Simulation summary

Within r²SCAN+rVV10, a free-standing (001) film of 6 cation layers cut from θ (C2/m) Al2O3 (indexed on a 11.8 × 2.9 × 5.6 Å cell, 2×1 cell, with 1 NH3 taken up on each face per 34 Å² cell) (remark: the same calculation in HSE06 missed its lab check; sensitive to the arrangement of H; the k-mesh can miss a band edge) is found to have an ionisation potential from the bulk valence band maximum averaged over the two faces of 7.03 eV.